crystal	symmetry	system	theory	remark	result
LiBaGaP₂(100) surface	I4̄m2, #119	7.9 Å thick layer	PBE+D3	doubtful: it includes the strain energy of another functional's geometry	surface formation energy 0.9 J m⁻²
NbWSe₄	P6̄m2, #187	W-site Sb (Sb_W), substitution level 1/4	PBEsol	doubtful: it includes the strain energy of another functional's geometry	ΔE_sub 3.8 eV